Calculated properties

With r2SCAN meta-GGA, we obtain for tetragonal Ba2Au2STeF2 (P4mm) a volume of 22.7 Å³/atom.
With revTPSS, we obtain for monoclinic LaCN2Cl (P21/m) ((001) plane strained biaxially by -1.2%) an electron effective mass of 1.97 m_e.
With HSEsol, we obtain for monoclinic Mn6Fe3Co2Ni (Cm) ((001) plane strained biaxially by +1.5%) a density of states within about 0.4 eV of the Fermi level of 0.831 states/eV per atom.
Calculations on Ti8FeCo3In4 (P1) (at 8 GPa) with PET-OMAD-S (machine-learned potential) yield a volume of 15.2 Å³/atom.
With MACE-MPA-0 (machine-learned potential), we obtain for HfMnGaC (P-6m2) a lowest optical phonon at the zone centre (negative if imaginary) of 61.17 cm⁻¹.
With SCAN+rVV10, we obtain for CsCl-type lanthanum antimonide a theoretical band gap of 0.00 eV. When LaSb (NaCl type, Fm-3m) is measured, the band gap is 0 eV (a metal, no gap).
With DFT (PBEsol), we obtain for orthorhombic Hf2TiSiO8 (Cmm2) ((001) plane strained biaxially by -1%) a hole mass (harmonic mean over directions) of 2.149 m_e, an energy relative to the unstrained cell of 3.028 meV/atom and a mean in-plane stress, positive in tension of -4.247 GPa.
With DFT (PBEsol), we obtain for trigonal RbMgCrCl6 (P312) a magnetic moment of 0.33 μB/atom.
With DFT (PBEsol), we obtain for rhombohedral Y3In3ZrTe8 (R-3m) a formation energy of -0.93 eV/atom.
With DFT-LDA, we obtain for tetragonal Cr8Pt (I4/mmm) (with the lattice vectors of V8Pt) a density of states within about 0.2 eV of the Fermi level of 1.229 states/eV per atom.
Calculations on monoclinic Ti8C2N3 (C2/m) ((001) plane strained biaxially by +0.75%) with r2SCAN meta-GGA yield a lattice constant a of 10.57 Å, a lattice constant b of 6.095 Å, a lattice constant c of 5.165 Å, a density of 4.774 g/cm³, a mean distance to the nearest neighbour of 2.093 Å and a shortest distance from N to its first shell of neighbours of 2.083 Å.
Calculations on hexagonal Y3Sc3RhPbSi (P-6) (ε_biax = -3.6% in the (0001) plane, all other strains zero) with vdW-DF3-opt2 (remark: doubtful: the average over energy may be far from the value at the Fermi level itself, and can even change the other way) yield a density of states within about 0.2 eV of the Fermi level of 1.015 states/eV per atom.
With HSE06 hybrid DFT, we obtain for AgZnNbO4 (I-4) (+1.5% biaxial strain in the (001) plane) a lattice constant a of 5.303 Å, a lattice constant c of 8.504 Å, a density of 4.585 g/cm³, a mean distance to the nearest neighbour of 1.941 Å, a shortest distance from Ag to its first shell of neighbours of 2.415 Å and a longest distance from Ag to its first shell of neighbours of 2.415 Å.
Calculations on LiAlS2 (R3m) with DFT (PBEsol) yield a formation energy of -1.24 eV/atom.
With DFT (PBEsol), we obtain for Ca3AlO4F (I4/mcm) an electron effective mass of 0.44 m_e.
Calculations on rhombohedral Ba3La3YO9 (R3) with HSE06+BSE yield a refractive index at 589 nm with excitons of 2.074.